Computed values

formula; space group; functional; result
IrZr3C; Cmcm; DFT (r2SCAN); resistivity times mean free path along worst axis 32.3 ×10⁻¹⁶ Ω m²
InCu2Ba; R-3m; DFT (r2SCAN); states at the Fermi level 0.53 per eV per atom